{"formula": "bare SrO-terminated tetragonal SrTiO3(001) after adsorption of 7.4 HF per nm²", "case": "surface unit cell of 1.21 nm²", "xc": "HSE06//r2SCAN+rVV10", "remark": "a rebuilt layer, which a real surface needn't reach", "valence band edge of the top half of the slab, referenced to the vacuum level [eV]": -7.11, "E_CBM − E_vac for the slab's top half [eV]": -3.52}